DFT (r2SCAN) gives HfTiCo2Ir2Al2 in No. 115 a computed band gap with spin-orbit coupling of 0.00 eV.

hybrid DFT (HSE06) gives K2Sc2Bi2Se in No. 139 a computed band gap with spin-orbit coupling of 0.00 eV.

r2SCAN+rVV10 gives La7C3I10 in P-1 a computed band gap with spin-orbit coupling of 0.00 eV.

DFT (r2SCAN) gives La2Ir4ZnP3 in No. 115 a computed band gap with spin-orbit coupling of 0.00 eV.

hybrid DFT (HSE06) predicts that La6Ge2Te3Se in No. 12 has a computed band gap with spin-orbit coupling of 0.00 eV.

DFT (r2SCAN) gives Ba2MgSn3 in No. 8 a computed band gap with spin-orbit coupling of 0.00 eV.

DFT (r2SCAN) predicts that MgPd4Te in No. 38 has a computed band gap with spin-orbit coupling of 0.00 eV.

DFT (r2SCAN) gives Sr2PdPt4Al3 in No. 115 a computed band gap with spin-orbit coupling of 0.00 eV.

DFT (r2SCAN) predicts that Fe2Ni3Pt2 in No. 12 has a computed band gap with spin-orbit coupling of 0.00 eV.

DFT (r2SCAN) predicts that ScPdPt in Cmcm has a computed band gap with spin-orbit coupling of 0.00 eV.

DFT (r2SCAN) gives Ni5Pt2Cu2 in No. 12 a computed band gap with spin-orbit coupling of 0.00 eV.

DFT (r2SCAN) gives Sc3SbPO in No. 11 a computed band gap with spin-orbit coupling of 0.00 eV.